Computed values

Formula, Space group, Method, Result
HfNbO3N, P-1, r2SCAN, magnetic moment per atom 0.00 μB/atom
Ga23Si2As12P11, Cm, HSE06, computed energy band gap 1.47 eV